Calculations on Co$_{3}$Ni [R-3m] with DFT (r2SCAN) yield a calculated E$_{gap}$ of 0.00 eV. With DFT (r2SCAN), we obtain for iron(III) oxyfluoride [P4$_{1}$2$_{1}$2] (remark: not the ground state) a mean atomic volume of 11.4 Å³/atom.